Computed values

DFT (PBEsol) run on AgPt3Au2 (C2) finished: E_f = 0.03 eV/atom
PBE+D3(BJ) run on TiSn2Se6 (C2/m), sheet, 1 layer finished: E_f = -0.46 eV/atom
DFT (PBEsol) run on ZnGaAl (R-3m) finished: E_f = 0.04 eV/atom
MACE-MPA-0+D3(BJ) (machine-learned potential) run on Sr3SnHf2O9 (Cmmm) finished: E_f = -3.24 eV/atom
DFT-LDA run on CdHgS2 (P3m1) (remark: doubtful: it includes the strain energy of another functional's geometry) finished: E_f = -0.46 eV/atom
DFT (PBE) run on MgZn5O6 (P3m1) finished: E_f = -1.62 eV/atom
DFT (PBE) run on rock-salt LiF finished: E_f = -2.96 eV/atom; vs lab value: formation enthalpy -146 kcal/mol (rock salt)
DFT (PBE) run on Pd4Pt2Ge3 (Amm2) finished: E_f = -0.50 eV/atom